Relaxed structures from a DFT study of vanadium (V, which isn't a vacancy) on Si's site next to interstitial F in SiC (P63mc)

They can include metastable forms and reference structures, such as a clean host or a free molecule. Learned potentials proposed many of the starting structures, and made any amorphous part.

A periodic cell (C200FSi199V, charge -1, net moment 1 μB), relaxed in DD-r2SCAN (15.1% exact exchange):
401
Lattice="15.3472 0 0 -7.6736 13.2911 0 0 0 20.0951" pbc="T T T"
Si -0.002 0.003 0
Si 6.14 0.003 0
Si 9.208 0.001 -0.001
Si 12.278 0.001 -0.001
Si 1.531 2.659 -0.001
Si 4.607 2.659 -0.001
Si 7.674 2.657 0
Si 10.743 2.656 -0.001
Si 13.811 2.657 0
Si -0.002 5.316 0.001
Si 3.069 5.316 0.001
Si 6.14 5.316 0.001
Si 9.208 5.312 0
Si 12.277 5.312 0
Si -1.538 7.973 0
Si 1.533 7.976 0.001
Si 4.605 7.976 0.001
Si 7.676 7.973 0
Si 10.743 7.963 -0.001
Si 3.069 10.635 -0.001
C 3.069 0.095 1.821
C -2.937 10.653 1.794
C 9.076 10.653 1.794
C 6.149 0.015 1.88
C 9.21 0 1.882
C 12.275 0 1.882
C 15.337 0.015 1.88
C 1.525 2.676 1.883
C 4.614 2.676 1.883
C 7.674 2.657 1.883
C 10.743 2.653 1.882
C 13.811 2.657 1.883
C -0.001 5.317 1.884
C 3.069 5.319 1.884
C 6.139 5.317 1.884
C 9.199 5.294 1.884
C 12.287 5.294 1.884
C 10.743 7.866 1.865
C -1.529 7.96 1.883
C 1.536 7.974 1.884
C 4.602 7.974 1.884
C 7.667 7.96 1.883
C 0.023 10.634 1.882
C 3.069 10.634 1.882
C 6.116 10.634 1.882
Si -0.003 1.771 2.512
Si 3.069 1.799 2.495
Si 6.141 1.771 2.512
Si 9.207 1.77 2.51
Si 12.278 1.77 2.51
Si -1.532 4.422 2.512
Si 1.531 4.436 2.511
Si 4.607 4.436 2.511
Si 7.671 4.422 2.512
Si 10.743 4.424 2.511
Si -3.068 7.067 2.51
Si 0.001 7.085 2.511
Si 3.069 7.089 2.511
Si 6.138 7.085 2.511
Si 9.206 7.067 2.51
Si -1.513 9.737 2.496
Si 1.541 9.748 2.511
Si 4.597 9.748 2.511
Si 7.651 9.737 2.496
V -4.604 9.754 2.495
Si -6.125 12.411 2.514
Si -3.084 12.411 2.514
Si -0.004 12.411 2.511
Si 3.069 12.406 2.511
Si 6.143 12.411 2.511
F -4.604 11.524 3.128
C -0.008 1.781 4.407
C 3.069 1.783 4.397
C 6.146 1.781 4.407
C 9.209 1.772 4.403
C 12.276 1.772 4.403
C -1.534 4.428 4.405
C 1.534 4.433 4.403
C 4.604 4.433 4.403
C 7.672 4.428 4.405
C 10.743 4.426 4.404
C -3.065 7.07 4.407
C 0.001 7.087 4.403
C 3.069 7.089 4.403
C 6.137 7.087 4.403
C 9.203 7.07 4.407
C -1.527 9.743 4.398
C 1.537 9.746 4.403
C 4.601 9.746 4.403
C 7.666 9.743 4.398
C 0.011 12.408 4.406
C 3.069 12.405 4.403
C 6.128 12.408 4.406
C -4.604 9.681 4.518
C -6.199 12.442 4.451
C -3.01 12.442 4.451
Si 3.069 0.009 5.032
Si 6.165 0.016 5.05
Si 9.212 0 5.023
Si 12.274 0 5.023
Si 15.321 0.016 5.05
Si -1.536 2.66 5.024
Si 1.534 2.658 5.02
Si 4.604 2.658 5.02
Si 7.675 2.66 5.024
Si 10.743 2.656 5.023
Si 0 5.316 5.023
Si 3.069 5.317 5.021
Si 6.139 5.316 5.023
Si 9.205 5.309 5.025
Si 12.28 5.309 5.025
Si -1.537 7.972 5.019
Si 1.534 7.975 5.021
Si 4.604 7.975 5.021
Si 7.675 7.972 5.019
Si -3.058 10.633 5.041
Si 0 10.634 5.02
Si 3.069 10.633 5.022
Si 6.138 10.634 5.02
Si 9.196 10.633 5.041
Si 10.743 7.935 5.051
C 3.069 0.006 6.921
C 6.153 0.009 6.932
C 9.21 0.001 6.911
C 12.275 0.001 6.911
C 15.332 0.009 6.932
C 1.533 2.659 6.909
C 4.605 2.659 6.909
C 7.676 2.659 6.912
C 10.743 2.657 6.911
C 13.81 2.659 6.912
C -0.001 5.316 6.909
C 3.069 5.317 6.908
C 6.139 5.316 6.909
C 9.208 5.311 6.913
C 12.277 5.311 6.913
C -1.536 7.974 6.908
C 1.534 7.975 6.908
C 4.604 7.975 6.908
C 7.674 7.974 6.908
C 10.743 7.953 6.936
C -3.061 10.634 6.929
C 0.001 10.634 6.909
C 3.069 10.633 6.909
C 6.137 10.634 6.909
C 9.2 10.634 6.929
Si 1.531 0.888 7.541
Si 4.607 0.888 7.541
Si 7.68 0.89 7.548
Si 10.743 0.886 7.538
Si 13.806 0.89 7.548
Si -0.001 3.544 7.536
Si 3.069 3.543 7.534
Si 6.139 3.544 7.536
Si 9.208 3.543 7.539
Si 12.277 3.543 7.539
Si -1.536 6.202 7.536
Si 1.534 6.202 7.534
Si 4.604 6.202 7.534
Si 7.675 6.202 7.536
Si -3.071 8.858 7.541
Si -0.002 8.861 7.534
Si 3.069 8.861 7.534
Si 6.14 8.861 7.534
Si 9.209 8.858 7.541
Si -4.604 11.52 7.539
Si -1.53 11.523 7.545
Si 1.535 11.52 7.536
Si 4.604 11.52 7.536
Si 7.669 11.523 7.545
Si 10.743 6.192 7.55
C 1.533 0.888 9.432
C 4.605 0.888 9.432
C 7.678 0.889 9.436
C 10.743 0.886 9.429
C 13.807 0.889 9.436
C -0.001 3.544 9.428
C 3.069 3.545 9.426
C 6.14 3.544 9.428
C 9.209 3.543 9.43
C 12.277 3.543 9.43
C -1.536 6.202 9.428
C 1.534 6.203 9.426
C 4.604 6.203 9.426
C 7.674 6.202 9.428
C 10.743 6.196 9.438
C -3.069 8.859 9.433
C 0 8.861 9.426
C 3.069 8.861 9.426
C 6.139 8.861 9.427
C 9.208 8.859 9.433
C -4.604 11.52 9.432
C -1.532 11.52 9.435
C 1.535 11.52 9.428
C 4.603 11.52 9.428
C 7.67 11.52 9.435
Si 3.069 0.001 10.048
Si 1.534 2.659 10.047
Si 4.604 2.659 10.047
Si 10.743 2.658 10.049
Si -0.001 5.316 10.046
Si 3.069 5.317 10.045
Si 6.139 5.316 10.046
Si -1.535 7.974 10.048
Si 1.534 7.975 10.045
Si 4.604 7.975 10.045
Si 7.673 7.974 10.048
Si 10.743 7.972 10.049
Si -6.14 10.633 10.048
Si -3.069 10.633 10.048
Si 0.001 10.633 10.048
Si 3.069 10.633 10.046
Si 6.137 10.633 10.048
Si -0.002 0.002 10.05
Si 6.141 0.002 10.05
Si 9.21 0 10.05
Si 12.276 0 10.05
Si -1.536 2.659 10.05
Si 7.675 2.659 10.05
Si -3.069 5.314 10.051
Si 9.207 5.314 10.051
C -0.001 0.001 11.933
C 3.069 0.001 11.932
C 6.139 0.001 11.933
C 9.209 0 11.933
C 12.276 0 11.933
C -1.535 2.66 11.933
C 1.535 2.66 11.931
C 4.604 2.66 11.931
C 7.673 2.66 11.933
C 10.743 2.658 11.933
C -3.069 5.316 11.934
C 0 5.317 11.931
C 3.069 5.317 11.93
C 6.138 5.317 11.931
C 9.207 5.316 11.934
C -4.604 7.974 11.933
C -1.534 7.974 11.932
C 1.535 7.974 11.93
C 4.603 7.974 11.93
C 7.672 7.974 11.932
C -6.139 10.633 11.932
C -3.069 10.633 11.932
C 0.001 10.632 11.932
C 3.069 10.633 11.93
C 6.137 10.632 11.932
Si 0 1.774 12.559
Si 3.069 1.773 12.559
Si 6.138 1.774 12.559
Si 9.208 1.772 12.561
Si 12.278 1.772 12.561
Si -1.534 4.431 12.561
Si 1.535 4.432 12.559
Si 4.604 4.432 12.559
Si 7.672 4.431 12.561
Si 10.743 4.43 12.561
Si -3.069 7.088 12.56
Si 0 7.089 12.559
Si 3.069 7.089 12.559
Si 6.138 7.089 12.559
Si 9.207 7.088 12.56
Si -4.604 9.747 12.559
Si -1.535 9.747 12.559
Si 1.535 9.746 12.559
Si 4.603 9.746 12.559
Si 7.673 9.747 12.559
Si -6.139 12.405 12.559
Si -3.07 12.405 12.559
Si 0 12.405 12.559
Si 3.069 12.404 12.561
Si 6.138 12.405 12.559
C 0 1.775 14.447
C 3.069 1.774 14.447
C 6.138 1.775 14.447
C 9.208 1.772 14.449
C 12.278 1.772 14.449
C -1.534 4.431 14.449
C 1.535 4.432 14.448
C 4.603 4.432 14.448
C 7.672 4.431 14.449
C 10.743 4.43 14.45
C -3.069 7.088 14.448
C 0.001 7.089 14.448
C 3.069 7.089 14.449
C 6.137 7.089 14.448
C 9.207 7.088 14.448
C -4.604 9.746 14.447
C -1.534 9.746 14.447
C 1.536 9.746 14.447
C 4.603 9.746 14.447
C 7.673 9.746 14.447
C -6.139 12.406 14.447
C -3.07 12.406 14.447
C 0.001 12.405 14.447
C 3.069 12.404 14.449
C 6.138 12.405 14.447
Si -0.001 0.002 15.065
Si 3.069 0.001 15.069
Si 6.139 0.002 15.065
Si 9.208 0 15.07
Si 12.277 0 15.07
Si -1.534 2.659 15.07
Si 1.535 2.66 15.069
Si 4.604 2.66 15.069
Si 7.673 2.659 15.07
Si 10.743 2.658 15.071
Si -3.069 5.316 15.07
Si 0 5.317 15.071
Si 3.069 5.317 15.071
Si 6.138 5.317 15.071
Si 9.207 5.316 15.07
Si -4.604 7.974 15.067
Si -1.534 7.974 15.069
Si 1.535 7.975 15.071
Si 4.604 7.975 15.071
Si 7.672 7.974 15.069
Si -6.139 10.633 15.069
Si -3.07 10.633 15.069
Si 0.001 10.632 15.067
Si 3.069 10.632 15.07
Si 6.137 10.632 15.067
C -0.003 0.004 16.942
C 3.069 0.004 16.948
C 6.141 0.004 16.942
C 1.534 2.662 16.949
C 4.604 2.662 16.949
C -1.533 7.973 16.95
C 7.671 7.973 16.95
C 10.743 7.971 16.945
C -3.068 10.633 16.949
C 0.004 10.632 16.946
C 6.135 10.632 16.946
C 9.206 10.633 16.949
C 9.209 0 16.952
C 12.277 0 16.952
C -1.535 2.659 16.952
C 7.673 2.659 16.952
C 10.743 2.658 16.953
C -3.068 5.315 16.951
C 0 5.317 16.953
C 3.069 5.318 16.954
C 6.138 5.317 16.953
C 9.207 5.315 16.951
C 1.535 7.975 16.954
C 4.604 7.975 16.954
C 3.069 10.632 16.952
Si 1.53 0.889 17.576
Si 4.608 0.889 17.576
Si 7.674 0.887 17.581
Si 10.743 0.886 17.583
Si 13.812 0.887 17.581
Si -0.001 3.545 17.583
Si 3.069 3.544 17.583
Si 6.139 3.545 17.583
Si 9.208 3.544 17.583
Si 12.278 3.544 17.583
Si -1.535 6.202 17.583
Si 1.534 6.203 17.585
Si 4.604 6.203 17.585
Si 7.674 6.202 17.583
Si 10.743 6.199 17.579
Si -3.07 8.857 17.577
Si -0.001 8.862 17.583
Si 3.069 8.861 17.584
Si 6.139 8.862 17.583
Si 9.209 8.857 17.577
Si -4.604 11.522 17.58
Si -1.528 11.524 17.569
Si 1.535 11.519 17.582
Si 4.603 11.519 17.582
Si 7.667 11.524 17.569
C -1.519 11.53 19.443
C 7.657 11.53 19.443
C 1.525 0.893 19.456
C 4.613 0.893 19.456
C 7.677 0.888 19.468
C 10.743 0.885 19.471
C 13.809 0.888 19.468
C -0.003 3.547 19.471
C 3.069 3.545 19.473
C 6.141 3.547 19.471
C 9.208 3.541 19.47
C 12.277 3.541 19.47
C -1.535 6.2 19.471
C 1.534 6.203 19.474
C 4.604 6.203 19.474
C 7.674 6.2 19.471
C 10.743 6.191 19.462
C -3.07 8.851 19.458
C -0.001 8.862 19.472
C 3.069 8.861 19.473
C 6.139 8.862 19.472
C 9.209 8.851 19.458
C -4.604 11.523 19.464
C 1.537 11.52 19.469
C 4.601 11.52 19.469
Si 3.069 0.021 20.077
Si -3.047 10.632 20.059
Si 0.001 10.637 20.092
Si 6.137 10.637 20.092
Si 9.186 10.632 20.059

A periodic cell (C200FSi199V, charge -2, net moment 2 μB), relaxed in DD-r2SCAN (15.1% exact exchange):
401
Lattice="15.3472 0 0 -7.6736 13.2911 0 0 0 20.0951" pbc="T T T"
Si 3.065 0 0.002
Si 6.138 -0.001 0.002
Si 9.211 0 0.002
Si 1.526 2.659 0.004
Si 4.601 2.66 0.003
Si 7.676 2.66 0.003
Si 10.75 2.659 0.004
Si 3.069 5.322 0.001
Si 6.138 5.318 0.001
Si 9.207 5.322 0.001
Si 1.535 7.973 0.004
Si 4.603 7.974 0
Si 7.674 7.975 0
Si 10.741 7.973 0.004
Si -3.074 10.631 0.001
Si 0.003 10.631 0.001
Si 3.07 10.629 0.001
Si 6.138 10.63 -0.002
Si 9.207 10.629 0.001
Si 4.606 13.284 -0.001
Si 7.671 13.284 -0.001
C 13.812 2.492 1.823
C 0.17 5.348 1.788
C 12.107 5.348 1.788
C -1.535 8.072 1.818
C 3.069 0 1.884
C 6.138 0.002 1.885
C 9.207 0 1.884
C 1.539 2.644 1.884
C 10.738 2.644 1.884
C 4.606 2.657 1.885
C 7.671 2.657 1.885
C 3.107 5.317 1.884
C 6.138 5.317 1.884
C 9.17 5.317 1.884
C -4.614 7.991 1.882
C 1.544 7.991 1.882
C 4.607 7.975 1.882
C 7.67 7.975 1.882
C 3.068 10.63 1.883
C 6.138 10.626 1.881
C 9.208 10.63 1.883
C -3.08 10.651 1.884
C 0.009 10.651 1.884
C 4.589 13.259 1.881
C 7.688 13.259 1.881
Si -0.012 1.75 2.5
Si 12.289 1.75 2.5
Si 3.065 1.771 2.51
Si 6.138 1.773 2.511
Si 9.212 1.771 2.51
V -1.535 4.408 2.499
Si 1.556 4.434 2.49
Si 4.613 4.433 2.511
Si 7.664 4.433 2.511
Si 10.721 4.434 2.49
Si -3.048 7.073 2.512
Si -0.023 7.073 2.512
Si 3.063 7.092 2.509
Si 6.138 7.089 2.51
Si 9.214 7.092 2.509
Si -4.607 9.741 2.511
Si 1.536 9.741 2.511
Si 4.603 9.745 2.509
Si 7.674 9.745 2.509
Si -1.535 9.768 2.493
Si -6.137 12.394 2.51
Si -3.074 12.409 2.511
Si 0.004 12.409 2.511
Si 3.067 12.394 2.51
Si 6.138 12.399 2.507
F -1.535 6.212 3.126
C -0.001 1.761 4.405
C 3.07 1.772 4.403
C 6.138 1.773 4.403
C 9.207 1.772 4.403
C 12.277 1.761 4.405
C 1.54 4.431 4.4
C 4.607 4.431 4.405
C 7.67 4.431 4.405
C 10.737 4.431 4.4
C 3.081 7.093 4.407
C 6.138 7.089 4.403
C 9.196 7.093 4.407
C 4.605 9.748 4.403
C 7.672 9.748 4.403
C -4.613 9.758 4.408
C -1.535 9.758 4.397
C 1.543 9.758 4.408
C -6.14 12.405 4.404
C -3.071 12.409 4.404
C 0.001 12.409 4.404
C 3.069 12.405 4.404
C 6.138 12.402 4.402
C -3.131 7.128 4.454
C 0.06 7.128 4.454
C -1.535 4.384 4.583
Si -0.001 0.002 5.021
Si 3.067 0.002 5.02
Si 6.138 0.001 5.02
Si 9.209 0.002 5.02
Si 12.277 0.002 5.021
Si 1.527 2.663 5.013
Si 4.602 2.66 5.019
Si 7.675 2.66 5.019
Si 10.75 2.663 5.013
Si -3.065 5.316 5.046
Si -0.006 5.316 5.046
Si 3.064 5.318 5.018
Si 6.138 5.317 5.022
Si 9.213 5.318 5.018
Si -1.535 7.979 5.027
Si 1.558 7.989 5.047
Si 4.606 7.975 5.021
Si 7.671 7.975 5.021
Si 10.719 7.989 5.047
Si -6.141 10.637 5.022
Si -3.07 10.632 5.017
Si 0 10.632 5.017
Si 3.07 10.637 5.022
Si 6.138 10.634 5.021
Si 13.812 2.647 5.056
C 3.068 0.001 6.909
C 6.138 0.001 6.908
C 9.209 0.001 6.909
C 1.533 2.659 6.908
C 4.603 2.659 6.908
C 7.674 2.659 6.908
C 10.744 2.659 6.908
C 0.015 5.324 6.942
C 3.071 5.32 6.911
C 6.138 5.318 6.91
C 9.206 5.32 6.911
C 12.262 5.324 6.942
C -1.535 7.982 6.922
C 1.55 7.985 6.934
C 4.606 7.977 6.912
C 7.671 7.977 6.912
C 10.726 7.985 6.934
C -3.071 10.635 6.909
C 0.001 10.635 6.909
C 3.072 10.635 6.912
C 6.138 10.633 6.91
C 9.205 10.635 6.912
C 4.604 13.287 6.913
C 7.672 13.287 6.913
C 13.812 2.63 6.95
Si 1.531 0.888 7.533
Si 4.603 0.887 7.532
Si 7.674 0.887 7.532
Si 10.745 0.888 7.533
Si -0.004 3.544 7.542
Si 3.065 3.547 7.532
Si 6.138 3.546 7.532
Si 9.211 3.547 7.532
Si 12.281 3.544 7.542
Si -1.535 6.203 7.54
Si 1.539 6.208 7.548
Si 4.603 6.204 7.534
Si 7.673 6.204 7.534
Si 10.738 6.208 7.548
Si -3.073 8.861 7.539
Si 0.002 8.861 7.539
Si 3.075 8.866 7.546
Si 6.138 8.862 7.536
Si 9.202 8.866 7.546
Si -4.606 11.52 7.534
Si -1.535 11.518 7.532
Si 1.535 11.52 7.534
Si 4.604 11.52 7.536
Si 7.673 11.52 7.536
Si 13.812 0.877 7.553
C 1.533 0.886 9.428
C 4.603 0.887 9.425
C 7.673 0.887 9.425
C 10.743 0.886 9.428
C 13.812 0.877 9.443
C 0.001 3.543 9.436
C 3.069 3.545 9.427
C 6.138 3.545 9.426
C 9.208 3.545 9.427
C 12.276 3.543 9.436
C -1.535 6.205 9.436
C 1.54 6.206 9.44
C 4.605 6.204 9.428
C 7.672 6.204 9.428
C 10.737 6.206 9.44
C -3.072 8.863 9.433
C 0.001 8.863 9.433
C 3.074 8.865 9.436
C 6.138 8.862 9.429
C 9.202 8.865 9.436
C -4.606 11.52 9.427
C -1.535 11.52 9.426
C 1.535 11.52 9.427
C 4.604 11.519 9.43
C 7.673 11.519 9.43
Si 3.068 0.001 10.045
Si 6.138 0.001 10.044
Si 9.209 0.001 10.045
Si 1.534 2.659 10.047
Si 4.603 2.659 10.044
Si 7.674 2.659 10.044
Si 10.743 2.659 10.047
Si 13.812 2.656 10.049
Si -3.071 5.318 10.048
Si 0.001 5.318 10.048
Si 3.07 5.318 10.049
Si 6.138 5.318 10.045
Si 9.206 5.318 10.049
Si -1.535 7.976 10.048
Si 4.605 7.976 10.049
Si 7.671 7.976 10.049
Si -6.141 10.635 10.049
Si -3.07 10.634 10.046
Si 0 10.634 10.046
Si 3.07 10.635 10.049
Si 6.138 10.633 10.048
Si 1.537 7.977 10.051
Si 10.74 7.977 10.051
Si -7.674 13.289 10.051
Si 4.603 13.289 10.051
C 0.001 -0.001 11.935
C 3.07 0.001 11.93
C 6.138 0.001 11.93
C 9.207 0.001 11.93
C 12.275 -0.001 11.935
C -1.535 2.657 11.934
C 1.536 2.658 11.932
C 4.604 2.658 11.93
C 7.673 2.658 11.93
C 10.741 2.658 11.932
C -3.071 5.317 11.933
C 0 5.317 11.933
C 3.071 5.316 11.933
C 6.138 5.316 11.93
C 9.206 5.316 11.933
C -4.605 7.977 11.934
C -1.535 7.977 11.933
C 1.535 7.977 11.934
C 4.605 7.975 11.933
C 7.672 7.975 11.933
C -6.139 10.635 11.933
C -3.07 10.635 11.931
C -0.001 10.635 11.931
C 3.069 10.635 11.933
C 6.138 10.633 11.932
Si 0 1.772 12.56
Si 3.07 1.773 12.56
Si 6.138 1.773 12.559
Si 9.207 1.773 12.56
Si 12.277 1.772 12.56
Si -1.535 4.431 12.56
Si 1.534 4.43 12.56
Si 4.605 4.43 12.559
Si 7.672 4.43 12.559
Si 10.742 4.43 12.56
Si -3.07 7.089 12.56
Si -0.001 7.089 12.56
Si 3.07 7.089 12.56
Si 6.138 7.088 12.561
Si 9.207 7.089 12.56
Si -4.604 9.749 12.56
Si -1.535 9.748 12.56
Si 1.534 9.749 12.56
Si 4.603 9.747 12.56
Si 7.673 9.747 12.56
Si -6.138 12.406 12.561
Si -3.07 12.406 12.559
Si -0.001 12.406 12.559
Si 3.067 12.406 12.561
Si 6.138 12.405 12.561
C 0.001 1.771 14.447
C 3.07 1.772 14.448
C 6.138 1.772 14.449
C 9.206 1.772 14.448
C 12.276 1.771 14.447
C -1.535 4.43 14.447
C 1.535 4.43 14.447
C 4.605 4.429 14.447
C 7.671 4.429 14.447
C 10.742 4.43 14.447
C -3.07 7.089 14.447
C 0 7.089 14.447
C 3.07 7.088 14.446
C 6.138 7.088 14.449
C 9.207 7.088 14.446
C -4.604 9.749 14.446
C -1.535 9.749 14.448
C 1.534 9.749 14.446
C 4.603 9.747 14.449
C 7.673 9.747 14.449
C -6.137 12.405 14.448
C -3.069 12.407 14.448
C -0.001 12.407 14.448
C 3.066 12.405 14.448
C 6.138 12.404 14.448
Si 0.002 -0.001 15.069
Si 3.07 0.001 15.072
Si 6.138 0.001 15.072
Si 9.207 0.001 15.072
Si 12.275 -0.001 15.069
Si -1.535 2.658 15.07
Si 1.535 2.658 15.071
Si 4.604 2.658 15.073
Si 7.673 2.658 15.073
Si 10.742 2.658 15.071
Si -3.069 5.316 15.072
Si -0.001 5.316 15.072
Si 3.071 5.315 15.068
Si 6.138 5.315 15.071
Si 9.206 5.315 15.068
Si -4.605 7.977 15.066
Si -1.535 7.975 15.072
Si 1.534 7.977 15.066
Si 4.603 7.974 15.071
Si 7.673 7.974 15.071
Si -6.138 10.633 15.071
Si -3.07 10.635 15.07
Si -0.001 10.635 15.07
Si 3.068 10.633 15.071
Si 6.138 10.633 15.071
C 1.536 2.656 16.949
C 10.741 2.656 16.949
C 13.812 2.653 16.944
C 0.001 5.316 16.948
C 3.074 5.314 16.944
C 9.203 5.314 16.944
C 12.275 5.316 16.948
C -4.607 7.979 16.939
C -1.535 7.977 16.949
C 1.537 7.979 16.939
C -3.07 10.636 16.949
C 0 10.636 16.949
C -7.671 13.287 16.945
C 4.6 13.287 16.945
C 3.07 0 16.953
C 6.138 0.001 16.954
C 9.207 0 16.953
C 4.604 2.658 16.954
C 7.673 2.658 16.954
C 6.138 5.315 16.952
C 4.604 7.974 16.951
C 7.673 7.974 16.951
C -6.139 10.633 16.951
C 3.068 10.633 16.951
C 6.138 10.632 16.951
Si 1.533 0.886 17.585
Si 4.603 0.886 17.586
Si 7.674 0.886 17.586
Si 10.744 0.886 17.585
Si 13.812 0.877 17.574
Si -0.002 3.541 17.583
Si 3.067 3.545 17.586
Si 6.138 3.544 17.586
Si 9.21 3.545 17.586
Si 12.278 3.541 17.583
Si -1.535 6.203 17.589
Si 1.541 6.208 17.571
Si 4.604 6.202 17.583
Si 7.673 6.202 17.583
Si 10.735 6.208 17.571
Si -3.074 8.862 17.579
Si 0.003 8.862 17.579
Si 3.068 8.86 17.583
Si 6.138 8.859 17.584
Si 9.208 8.86 17.583
Si -4.605 11.519 17.585
Si -1.535 11.518 17.585
Si 1.535 11.519 17.585
Si 4.603 11.517 17.583
Si 7.674 11.517 17.583
C 13.812 0.861 19.442
C 1.555 6.214 19.436
C 10.722 6.214 19.436
C 1.533 0.883 19.47
C 4.603 0.886 19.474
C 7.674 0.886 19.474
C 10.743 0.883 19.47
C -0.002 3.534 19.457
C 3.068 3.545 19.473
C 6.138 3.544 19.474
C 9.209 3.545 19.473
C 12.278 3.534 19.457
C -1.535 6.205 19.468
C 4.608 6.203 19.469
C 7.669 6.203 19.469
C -3.08 8.867 19.455
C 0.009 8.867 19.455
C 3.072 8.862 19.467
C 6.138 8.859 19.47
C 9.205 8.862 19.467
C -4.607 11.521 19.471
C -1.535 11.519 19.473
C 1.536 11.52 19.471
C 4.603 11.512 19.468
C 7.674 11.512 19.468
Si 13.812 2.63 20.093
Si 0.026 5.317 20.081
Si 12.25 5.317 20.081
Si -1.535 7.991 20.081
